r2SCAN+rVV10//rev-vdW-DF2 run on BCl₂/Mo(110) adsorption system (remark: the same calculation in rev-vdW-DF2 missed its lab check; some starts fell apart, so it may be short-lived) finished: formation energy (against HCl(g), BH3(g) and H2(g)) = -3.57 eV
RPBE ΔSCF on r2SCAN+rVV10 geometries run on Ru(0001)-(2×2) with 0.25 ML of O in hcp sites, In atom (bonded to 3 Cl, and to 3 Ru of the surface) of intact adsorbed InCl3, adsorbed at an areal density of 0.99/nm² (remark: not checked against measurements; partly dissociated, with a bond stretched by over 18%; at best metastable, as a reacted form is lower) finished: core-level In 3d5/2 binding-energy shift (relative to In bonded to 3 Cl in gaseous InCl3, after adding the adsorbate-free surface's work function) = -3.86 eV
HSE06 (partly with r2SCAN force constants) + T-matrix and Boltzmann transport run on wurtzite ZnO in P63mc, Ga on Zn's site, charge +1, no free-carrier scattering, 1e20 defects/cm³, averaged over directions (remark: the same calculation in r2SCAN missed its lab check on dopants that give free carriers; the defect's scattering is probably a little low) finished: lattice thermal conductivity at 200 K = 83.3 W/(m K), lattice thermal conductivity at 400 K = 34.9 W/(m K), lattice thermal conductivity at 600 K = 21.1 W/(m K)
unimolecular rate theory on ωB97M-V//PBE0-D3(BJ) run on gaseous Al(CH3CH(CH2)CH3)2(CH3O), 10 Pa in 100 Pa N₂ (remark: this method missed its lab check on main-group rates) finished: log10 of the total one-step unimolecular decomposition rate in s⁻¹ (100 °C) = -10.0, log10 of the total one-step unimolecular decomposition rate in s⁻¹ (200 °C) = -5.1, log10 of the total one-step unimolecular decomposition rate in s⁻¹ (300 °C) = -1.9, log10 of the total one-step unimolecular decomposition rate in s⁻¹ (400 °C) = 0.3, temperature at which the total one-step unimolecular decomposition rate reaches 0.01 s⁻¹ = 295 °C